First-principles data

Formula; System; Method; Remark; Result
nitrogen replacing germanium or silicon at the interface of C49-TiSi2(010) on Si0.5Ge0.5(001); 1.62×10¹⁴ per cm²; r2SCAN; "another sort of site lies lower; an idealized interface; this method failed its lab check"; "energy relative to the main interface site (as an interstitial, in the interface) -0.58 eV; energy relative to the main interface site (in place of Si, in the first atomic layer of C49-TiSi2) 0.00 eV; energy relative to the main interface site (in place of Si, in the interior of C49-TiSi2) 2.27 eV; energy relative to the main interface site (as an interstitial, in the interior of C49-TiSi2) 1.58 eV"
interstitial copper at the interface of Si0.5Ge0.5 grown on (001)-oriented germanium; 1.55×10¹⁴ per cm²; r2SCAN; "another sort of site lies lower; the alloy is an ordered stand-in"; "energy relative to the main interface site (as an interstitial, in the interior of Ge) 0.39 eV; energy relative to the main interface site (in place of Ge, in the interior of Ge) -0.16 eV; energy relative to the main interface site (in place of Ge, in the second atomic layer of Ge) -0.08 eV; energy relative to the main interface site (as an interstitial, in the interface) 0.00 eV; energy relative to the main interface site (as an interstitial, in the interior of Si0.5Ge0.5) -0.02 eV"
gallium impurity on the Si site at a rough Si(001)/SiO2 interface; 1.69×10¹⁴ per cm²; r2SCAN; "energies inside the insulator are largely the cost of charging the slab; an idealized interface; this method failed its lab check"; energy relative to the main interface site (in place of Si, in the interior of SiO2) 5.00 eV
boron atom replacing silicon at the interface between Ti(0001) and the 4H-SiC(0001) substrate; 3.05×10¹⁴ per cm²; HSE06; "a lone dopant may differ; an idealized interface; the same calculation in r2SCAN failed its lab check on Si and Ge"; "energy relative to the main interface site (in place of Si, in the interior of 4H-SiC) 2.33 eV; energy relative to the main interface site (in place of Si, in the third atomic layer of 4H-SiC) 1.26 eV; energy relative to the main interface site (in place of Si, in the first atomic layer of 4H-SiC) 0.00 eV"
substitutional Te on Ge or Si sites at the Ge/Si(111) interface; 1.95×10¹⁴ per cm²; r2SCAN; -; energy relative to the main interface site (in place of Ge, in the interior of Ge) 0.25 eV
Sb substituting for Si at the type-A CoSi2(111)/Si(111) interface; 1.95×10¹⁴ per cm²; HSE06; "the contact is strongly strained; an idealized interface; the same calculation in r2SCAN failed its lab check"; "energy relative to the main interface site (in place of Si, in the interior of Si) 0.55 eV; energy relative to the main interface site (in place of Si, in the third atomic layer of Si) 0.25 eV; energy relative to the main interface site (in place of Si, in the second atomic layer of Si) 0.07 eV; energy relative to the main interface site (in place of Si, in the first atomic layer of Si) 0.00 eV; energy relative to the main interface site (in place of Si, in the interior of CoSi2) 0.54 eV"
Al substituting for Ge or Si at the interface between Si0.5Ge0.5 and the Ge(001) substrate; 1.55×10¹⁴ per cm²; HSE06; the alloy is an ordered stand-in; "energy relative to the main interface site (in place of Ge, in the interior of Ge) -0.04 eV; energy relative to the main interface site (in place of Ge, in the third atomic layer of Ge) 0.00 eV; energy relative to the main interface site (in place of Ge, in the second atomic layer of Ge) 0.01 eV; energy relative to the main interface site (in place of Si, in the interior of Si0.5Ge0.5) 0.22 eV"
Se in place of Si at the interface of NiSi2(110) on Si(110); 1.59×10¹⁴ per cm²; HSE06; "an idealized interface; the same calculation in r2SCAN failed its lab check"; "energy relative to the main interface site (in place of Si, in the interior of Si) 1.37 eV; energy relative to the main interface site (in place of Si, in the third atomic layer of Si) 1.10 eV; energy relative to the main interface site (in place of Si, in the first atomic layer of Si) 0.00 eV; energy relative to the main interface site (in place of Si, in the interior of NiSi2) 1.17 eV"
H interstitial at the A-type CoSi2(111)/Si(111) interface; 1.95×10¹⁴ per cm²; HSE06; "the contact is strongly strained; an idealized interface; the same calculation in r2SCAN failed its lab check"; "energy relative to the main interface site (as an interstitial, in the interior of Si) 1.02 eV; energy relative to the main interface site (as an interstitial, in the interface) 0.00 eV; energy relative to the main interface site (as an interstitial, in the interior of CoSi2) -0.02 eV"
interstitial hydrogen at the interface of Si0.5Ge0.5 grown on (001)-oriented silicon; 1.69×10¹⁴ per cm²; r2SCAN; the alloy is an ordered stand-in; "energy relative to the main interface site (as an interstitial, in the interior of Si) 0.00 eV; energy relative to the main interface site (as an interstitial, in the interface) 0.00 eV; energy relative to the main interface site (as an interstitial, in the interior of Si0.5Ge0.5) 0.10 eV"
S substituting for Si at the CoSi2(110)/Si(110) interface; 1.59×10¹⁴ per cm²; r2SCAN; "the contact is strongly strained; an idealized interface; this method failed its lab check"; "energy relative to the main interface site (as an interstitial, in the interior of Si) 1.39 eV; energy relative to the main interface site (in place of Si, in the interior of Si) 1.45 eV; energy relative to the main interface site (in place of Si, in the fifth atomic layer of Si) 1.40 eV; energy relative to the main interface site (in place of Si, in the third atomic layer of Si) 0.99 eV; energy relative to the main interface site (in place of Si, in the first atomic layer of Si) 0.00 eV; energy relative to the main interface site (as an interstitial, in the interface) 0.18 eV"
Mg in place of Ga or In at the interface of TiN(001) on In0.5Ga0.5As(001); 1.44×10¹⁴ per cm²; HSE06; "an idealized interface; the same calculation in r2SCAN failed its lab check on Si and Ge"; "energy relative to the main interface site (in place of Ga, in the interior of In0.5Ga0.5As) 0.59 eV; energy relative to the main interface site (in place of Ga, in the fourth atomic layer of In0.5Ga0.5As) 0.00 eV; energy relative to the main interface site (in place of Ga, in the second atomic layer of In0.5Ga0.5As) 0.07 eV"
Zn in place of Al or Ga at the interface of AlN on GaN(0001); 2.85×10¹⁴ per cm²; HSE06; -; "energy relative to the main interface site (in place of Ga, in the interior of GaN) 0.04 eV; energy relative to the main interface site (in place of Ga, in the third atomic layer of GaN) 0.01 eV; energy relative to the main interface site (in place of Ga, in the first atomic layer of GaN) 0.00 eV; energy relative to the main interface site (in place of Al, in the interior of AlN) 0.19 eV"
arsenic substituting for germanium at the Al(001)/Ge(001) interface; 1.55×10¹⁴ per cm²; HSE06; "an idealized interface; the same calculation in r2SCAN failed its lab check"; "energy relative to the main interface site (in place of Ge, in the interior of Ge) 0.91 eV; energy relative to the main interface site (in place of Ge, in the third atomic layer of Ge) 0.37 eV; energy relative to the main interface site (in place of Ge, in the first atomic layer of Ge) 0.00 eV"
N_Ge at the GeO2/Ge(001) heterointerface; 1.55×10¹⁴ per cm²; r2SCAN; "another sort of site lies lower; energies inside the oxide are probably several eV too high; an idealized interface; this method failed its lab check"; "energy relative to the main interface site (in place of Ge, in the interior of Ge) 0.86 eV; energy relative to the main interface site (in place of Ge, in the sixth atomic layer of Ge) 0.80 eV; energy relative to the main interface site (in place of Ge, in the third atomic layer of Ge) 0.71 eV; energy relative to the main interface site (in place of Ge, in the second atomic layer of Ge) 0.00 eV; energy relative to the main interface site (in place of Ge, in the first atomic layer of Ge) 2.94 eV; energy relative to the main interface site (in place of O, in the interface) -0.48 eV"
As substituting for Si at the TiN(111)/Si(111) interface; 1.95×10¹⁴ per cm²; HSE06; "a lone dopant may differ; an idealized interface; the same calculation in r2SCAN failed its lab check"; "energy relative to the main interface site (in place of Si, in the interior of Si) 1.10 eV; energy relative to the main interface site (in place of Si, in the third atomic layer of Si) 0.00 eV"
substitutional P on Ge or Si sites at the Ge/Si(111) interface; 1.95×10¹⁴ per cm²; HSE06; -; "energy relative to the main interface site (in place of Si, in the interior of Si) -0.02 eV; energy relative to the main interface site (in place of Si, in the third atomic layer of Si) 0.00 eV; energy relative to the main interface site (in place of Si, in the second atomic layer of Si) 0.04 eV; energy relative to the main interface site (in place of Ge, in the interior of Ge) 0.31 eV"
NiSi2(111)/Si(111) interface (type B) with Pt substituted for Ni; 1.95×10¹⁴ per cm²; HSE06; "an idealized interface; the same calculation in r2SCAN failed its lab check"; "energy relative to the main interface site (in place of Ni, in the second atomic layer of NiSi2) 0.00 eV; energy relative to the main interface site (in place of Ni, in the interior of NiSi2) 0.12 eV"
interfacial hydrogen interstitial in the ZrB2(0001)/GaN(0001) contact; 2.85×10¹⁴ per cm²; HSE06; "a lone dopant may differ; an idealized interface; the same calculation in r2SCAN failed its lab check on Si and Ge"; "energy relative to the main interface site (as an interstitial, in the interface) 0.00 eV; energy relative to the main interface site (as an interstitial, in the interior of ZrB2) 1.88 eV"
Si(001)/ZrSi2(010) heterointerface with B atoms occupying Si sites; 1.69×10¹⁴ per cm²; HSE06; "the contact is strongly strained; a lone dopant may differ; an idealized interface; the same calculation in r2SCAN failed its lab check"; "energy relative to the main interface site (in place of Si, in the interior of Si) 0.86 eV; energy relative to the main interface site (in place of Si, in the third atomic layer of Si) 0.24 eV; energy relative to the main interface site (in place of Si, in the second atomic layer of Si) 0.00 eV; energy relative to the main interface site (in place of Si, in the first atomic layer of Si) 0.11 eV; energy relative to the main interface site (in place of Si, in the interior of ZrSi2) 0.79 eV"
Zr in place of Pt at the interface of PtSi(110) on Si0.5Ge0.5(111); 1.25×10¹⁴ per cm²; HSE06; "another sort of site lies lower; an idealized interface; the same calculation in r2SCAN failed its lab check"; "energy relative to the main interface site (in place of Si, in the third atomic layer of PtSi) -0.79 eV; energy relative to the main interface site (in place of Pt, in the fourth atomic layer of PtSi) 0.00 eV; energy relative to the main interface site (in place of Pt, in the interior of PtSi) 0.76 eV"
Si(110)/TiSi(010) heterointerface with Al atoms occupying Si sites; 1.59×10¹⁴ per cm²; HSE06; "the contact is strongly strained; an idealized interface; the same calculation in r2SCAN failed its lab check"; "energy relative to the main interface site (in place of Si, in the interior of Si) 1.60 eV; energy relative to the main interface site (in place of Si, in the third atomic layer of Si) 1.11 eV; energy relative to the main interface site (in place of Si, in the first atomic layer of Si) 0.00 eV; energy relative to the main interface site (in place of Si, in the interior of TiSi) 1.42 eV"
Ru in place of Ni at the interface of NiSi(100) on Si(111); 1.3×10¹⁴ per cm²; r2SCAN; "the contact is strongly strained; an idealized interface; this method failed its lab check"; "energy relative to the main interface site (in place of Si, in the interior of Si) 2.69 eV; energy relative to the main interface site (in place of Ni, in the first atomic layer of NiSi) 0.00 eV; energy relative to the main interface site (in place of Ni, in the fourth atomic layer of NiSi) 0.21 eV; energy relative to the main interface site (in place of Ni, in the interior of NiSi) 0.42 eV"
N in place of C at the interface of Ti(0001) on 4H-SiC(0001); 3.05×10¹⁴ per cm²; HSE06; "an idealized interface; the same calculation in r2SCAN failed its lab check on Si and Ge"; "energy relative to the main interface site (in place of C, in the interior of 4H-SiC) 0.95 eV; energy relative to the main interface site (in place of C, in the fourth atomic layer of 4H-SiC) 0.49 eV; energy relative to the main interface site (in place of C, in the second atomic layer of 4H-SiC) 0.00 eV"
Si-on-Si0.75Ge0.25(001) heterojunction with Bi incorporated on an interfacial Ge or Si lattice site; 1.66×10¹⁴ per cm²; HSE06; the alloy is an ordered stand-in; "energy relative to the main interface site (in place of Ge, in the interior of Si0.75Ge0.25) 0.00 eV; energy relative to the main interface site (in place of Ge, in the third atomic layer of Si0.75Ge0.25) 0.00 eV; energy relative to the main interface site (in place of Ge, in the second atomic layer of Si0.75Ge0.25) 0.00 eV; energy relative to the main interface site (in place of Si, in the interior of Si) 0.03 eV"
Zn in place of Al or Ga at the interface of Al0.5Ga0.5As on GaAs(001); 1.56×10¹⁴ per cm²; r2SCAN; -; "energy relative to the main interface site (in place of Ga, in the interior of GaAs) -0.03 eV; energy relative to the main interface site (in place of Ga, in the eighth atomic layer of GaAs) -0.02 eV; energy relative to the main interface site (in place of Ga, in the fourth atomic layer of GaAs) 0.00 eV; energy relative to the main interface site (in place of Ga, in the second atomic layer of GaAs) 0.02 eV; energy relative to the main interface site (in place of Ga, in the first atomic layer of Al0.5Ga0.5As) 0.06 eV; energy relative to the main interface site (in place of Al, in the first atomic layer of Al0.5Ga0.5As) 0.04 eV"
interstitial Cl at the AlAs/GaAs(001) interface; 1.56×10¹⁴ per cm²; r2SCAN; -; "energy relative to the main interface site (as an interstitial, in the interior of GaAs) 0.35 eV; energy relative to the main interface site (as an interstitial, in the interface) 0.00 eV; energy relative to the main interface site (as an interstitial, in the interior of AlAs) 0.02 eV"
C incorporated on As or P sites at the In0.5Ga0.5As/InP(001) heterojunction interface; 1.43×10¹⁴ per cm²; HSE06; -; "energy relative to the main interface site (in place of P, in the interior of InP) 0.26 eV; energy relative to the main interface site (in place of P, in the second atomic layer of InP) 0.12 eV; energy relative to the main interface site (in place of As, in the first atomic layer of In0.5Ga0.5As) 0.00 eV; energy relative to the main interface site (in place of As, in the interior of In0.5Ga0.5As) -0.09 eV"
Te substituting for Si at the C54-TiSi2(311)/Si(111) interface; 1.3×10¹⁴ per cm²; HSE06; "the contact is strongly strained; an idealized interface; the same calculation in r2SCAN failed its lab check"; "energy relative to the main interface site (in place of Si, in the interior of Si) 1.90 eV; energy relative to the main interface site (in place of Si, in the third atomic layer of Si) 0.62 eV; energy relative to the main interface site (in place of Si, in the second atomic layer of Si) 0.00 eV; energy relative to the main interface site (in place of Si, in the interior of C54-TiSi2) 0.58 eV"
Pd in place of Ti at the interface of TiSi(111) on Si(001); 1.12×10¹⁴ per cm²; r2SCAN; "another sort of site lies lower; an idealized interface; this method failed its lab check"; "energy relative to the main interface site (as an interstitial, in the interior of Si) 1.56 eV; energy relative to the main interface site (in place of Si, in the first atomic layer of Si) -0.52 eV; energy relative to the main interface site (in place of Ti, in the second atomic layer of TiSi) 0.00 eV; energy relative to the main interface site (in place of Ti, in the third atomic layer of TiSi) 0.24 eV; energy relative to the main interface site (in place of Ti, in the interior of TiSi) 0.98 eV"
Si(111)/Er3Si5(0001) heterointerface with P atoms occupying Si sites; 1.3×10¹⁴ per cm²; r2SCAN; "a lone dopant may differ; an idealized interface; this method failed its lab check"; "energy relative to the main interface site (in place of Si, in the second atomic layer of Er3Si5) 0.00 eV; energy relative to the main interface site (in place of Si, in the interior of Er3Si5) -0.05 eV"
SiO2/4H-SiC(0001) junction with an interfacial F interstitial; 1.74×10¹⁴ per cm²; r2SCAN; "a nearly equal site gives another shift; energies inside the oxide are probably several eV too high; an idealized interface; this method failed its lab check"; "energy relative to the main interface site (as an interstitial, in the interior of 4H-SiC) 2.86 eV; energy relative to the main interface site (as an interstitial, in the interface) 0.00 eV; energy relative to the main interface site (as an interstitial, in the interior of SiO2) 0.68 eV"